First-principles data

According to r²SCAN-D4//PBE0-D3(BJ), the gas-phase reaction Bi(OMe)3 → BiH(OMe)2 + HCHO (remark: not checked against measurements) has a heat of reaction at 298 K (ΔH, negative if exothermic) of 137.1 kJ mol⁻¹.
At the ωB97M-V//PBE0-D3(BJ) level, the gas-phase reaction Sn(OMe)4 + H2S → Sn(OMe)3(SH) + MeOH (remark: not checked against measurements) shows a heat of reaction at 298 K (ΔH, negative if exothermic) of -39.9 kJ mol⁻¹, a ΔG (298 K, 1 bar) of -47 kJ mol⁻¹, a ΔG (500 K, 1 bar) of -53 kJ mol⁻¹ and a ΔG (700 K, 1 bar) of -59 kJ mol⁻¹.
According to ωB97M-V//ωB97X-D3(BJ), the gas-phase addition RuO4 + N2H4 → RuO3(NH2NH)(OH) (remark: not checked against measurements; a species has a lower, rearranged form) has a heat of reaction ΔH at 298 K of 9.0 kJ mol⁻¹, a reaction Gibbs energy ΔrG at 100 °C and 1 bar of 62.2 kJ mol⁻¹, a reaction Gibbs energy ΔrG at 200 °C and 1 bar of 76.4 kJ mol⁻¹, a reaction Gibbs energy ΔrG at 300 °C and 1 bar of 90.2 kJ mol⁻¹ and a reaction Gibbs energy ΔrG at 400 °C and 1 bar of 103.7 kJ mol⁻¹.
According to optB88-vdW//PBE0-D3(BJ), the gas-phase reaction Ir(acac)(cod) → Ir(acac) + cod (acac: acetylacetonate, cod: 1,5-cyclooctadiene) (remark: not checked against measurements) has a ΔH_rxn at 298 K of 456.0 kJ mol⁻¹.
At the CCSD(T)//PBE0-D3(BJ) level, the gas-phase reaction GeCl3(NHiPr) → GeCl3(NH2) + propene (remark: not checked against measurements) shows a heat of reaction at 298 K (ΔH, negative if exothermic) of 70.9 kJ mol⁻¹.
According to CCSD(T)//PBE0-D3(BJ), the gas-phase reaction Y(OMe)3 → YH(OMe)2 + HCHO (remark: not checked against measurements) has a heat of reaction at 298 K (ΔH, negative if exothermic) of 263.0 kJ mol⁻¹.
At the ωB97M-V//PBE0-D3(BJ) level, the gas-phase reaction SiCl3(OMe) → SiHCl3 + HCHO (remark: not checked against measurements) shows a heat of reaction at 298 K (ΔH, negative if exothermic) of 199.6 kJ mol⁻¹, a ΔG (298 K, 1 bar) of 155 kJ mol⁻¹, a ΔG (500 K, 1 bar) of 124 kJ mol⁻¹ and a ΔG (700 K, 1 bar) of 92 kJ mol⁻¹.
At the PW6B95-D3(BJ)//ωB97X-D3(BJ) (ωB97X-V for some structures) level, the gas-phase protolysis Ni(acac)2 + N2H4 → Ni(NH2NH)(acac) + Hacac (Hacac: acetylacetone (enol), acac: acetylacetonate) (remark: the same calculation in ωB97M-V missed its lab check on transition metals' reaction enthalpies; a ground state's spin is unsure) shows a heat of reaction ΔH at 298 K of 70.2 kJ mol⁻¹.
According to PW6B95-D3(BJ)//ωB97X-D3(BJ), the gas-phase ligand exchange Ni(CH2CHCH2)Cp + AlCl3 → NiCpCl + Al(CH2CHCH2)Cl2 (remark: not checked against measurements) has a heat of reaction ΔH at 298 K of 56.5 kJ mol⁻¹.
At the ωB97M(2)//PBE0-D3(BJ) level, the gas-phase reaction CHCCHCO → CHCCH + CO (remark: not checked against measurements) shows a ΔH_rxn at 298 K of 232.9 kJ mol⁻¹.
According to CCSD(T)//PBE0-D3(BJ), the gas-phase reaction Al(N(CH3)2)2(acac) → Al(N(CH3)2)(CH3N)(acac) + CH3 (acac: acetylacetonate) (remark: not checked against measurements) has a ΔH_rxn at 298 K of 363.0 kJ mol⁻¹.
At the ωB97M-V//PBE0-D3(BJ) level, the gas-phase reaction CH2CCHCCH → CH2CCCCH + H shows a ΔH_rxn at 298 K of 352.6 kJ mol⁻¹.
According to ωB97M-V//PBE0-D3(BJ), the gas-phase reaction ZnCl(NMe2) → ZnHCl + MeN=CH2 (remark: not checked against measurements) has a heat of reaction at 298 K (ΔH, negative if exothermic) of 83.4 kJ mol⁻¹, a ΔG (298 K, 1 bar) of 40 kJ mol⁻¹, a ΔG (500 K, 1 bar) of 9 kJ mol⁻¹ and a ΔG (700 K, 1 bar) of -23 kJ mol⁻¹.
According to PBE0-D3(BJ)//ωB97X-D3(BJ), the gas-phase abstraction Ru(C6H6)(chd) + Cl → Ru(cyclo[CH2CHCHCHCHCH])(C6H6) + HCl (chd: 1,3-cyclohexadiene) (remark: the same calculation in ωB97M-V missed its lab check on transition metals' reaction enthalpies) has a heat of reaction ΔH at 298 K of -75.3 kJ mol⁻¹.
According to ωB97M(2)//PBE0-D3(BJ), the gas-phase reaction Al(CH3CH2CH2CH2)(CH3)2 → Al(C2H4)(CH3)2 + C2H5 (remark: not checked against measurements) has a ΔH_rxn at 298 K of 322.4 kJ mol⁻¹.
At the r²SCAN-D4//ωB97X-D3(BJ) level, the gas-phase proton-transfer reaction SiH3N(CH3)2 + CH3OH → SiH3OCH3 + HN(CH3)2 shows a heat of reaction ΔH at 298 K of -42.5 kJ mol⁻¹.
At the PBE0-D3(BJ)//ωB97X-D3(BJ) level, the gas-phase protolysis WH2Cp2 + HCl → WH2CpCl + CpH (remark: the same calculation in ωB97M-V missed its lab check on transition metals' reaction enthalpies) shows a heat of reaction ΔH at 298 K of 122.1 kJ mol⁻¹.
According to CCSD(T)//ωB97X-D3(BJ), the abstraction ReF6(g) + H(g) → ReF5(g) + HF(g) (remark: the same calculation in ωB97M-V missed its lab check on transition metals' reaction enthalpies; strong spin-orbit coupling is left out) has a heat of reaction ΔH at 298 K of -205.4 kJ mol⁻¹.
At the optB88-vdW//PBE0-D3(BJ) level, the gas-phase reaction WO2Cl2 → WO2Cl + Cl shows a ΔH_rxn at 298 K of 452.3 kJ mol⁻¹.
According to PBE0-D3(BJ), the gas-phase reaction Ti(OMe)4 + NH3 → Ti(NH2)(OMe)3 + MeOH (remark: not checked against measurements) has a heat of reaction at 298 K (ΔH, negative if exothermic) of 65.1 kJ mol⁻¹ and an entropy change of the reaction at 298 K and 1 bar of 17 J/(mol K).
At the ωB97M-V//ωB97X-D3(BJ) level, the gas-phase reaction between RhCl(PF3)2 and SiH3 yielding Rh(PF3)2 and SiH3Cl by abstraction (remark: this method missed its lab check on transition metals' reaction enthalpies) shows a heat of reaction ΔH at 298 K of -108.9 kJ mol⁻¹, a reaction Gibbs energy ΔrG at 100 °C and 1 bar of -112.9 kJ mol⁻¹, a reaction Gibbs energy ΔrG at 200 °C and 1 bar of -114.3 kJ mol⁻¹, a reaction Gibbs energy ΔrG at 300 °C and 1 bar of -115.7 kJ mol⁻¹ and a reaction Gibbs energy ΔrG at 400 °C and 1 bar of -117.2 kJ mol⁻¹.
At the CCSD(T)//PBE0-D3(BJ) level, the gas-phase reaction RhBr3 + NH3 → RhBr2(NH2) + HBr (remark: not checked against measurements; a ground state's spin is unsure) shows a heat of reaction at 298 K (ΔH, negative if exothermic) of 26.9 kJ mol⁻¹.
According to PW6B95-D3(BJ)//ωB97X-D3(BJ), the gas-phase reaction Ru(C2H5)Cp(CO)2 + SiH3OH → Ru(OSiH3)Cp(CO)2 + C2H6 (second reactant: a molecular model of a lone silanol, in its smallest model; surface modeled: silica) (remark: not checked against measurements) has a heat of reaction ΔH at 298 K of -11.2 kJ mol⁻¹.
According to ωB97M(2)//PBE0-D3(BJ), the gas-phase reaction GeCl3(OMe) → GeHCl3 + HCHO (remark: not checked against measurements) has a heat of reaction at 298 K (ΔH, negative if exothermic) of 123.5 kJ mol⁻¹.